Calculations on a B-on-Mg substitution in MgZn7Se8 (#216) (chemically ordered alloy) with DFT-r2SCAN yield a boron Bader net charge at a total defect charge of +1 of 0.79 e.